Computed values

compound & space group & theory & result \\
\hline
CaY$_{2}$HfN$_{4}$ & P2/m, monoclinic & r²SCAN & ε′(633 nm) 7.7; imaginary dielectric function ε$_{2}$(633 nm) 5.8 \\
C$_{13}$H$_{16}$N$_{6}$O & P$\bar{1}$, triclinic & r2SCAN+rVV10 & E$_{form}$ -0.09 eV atom⁻¹ \\
La$_{4}$N$_{3}$F & Cmmm, orthorhombic & r²SCAN & Bader partial charge averaged over La sites 1.62 e; Bader partial charge averaged over N sites -1.86 e; Bader partial charge averaged over F sites -0.89 e \\
ScMgAu4 & C2/m & r²SCAN & Sc 3d electron count per atom (filled states) 1.9; mean energy of the filled scandium 3d states measured from the Fermi level -2.64 eV; Au 5d electron count per atom (filled states) 9.7; mean energy of the filled gold 5d states measured from the Fermi level -4.71 eV \\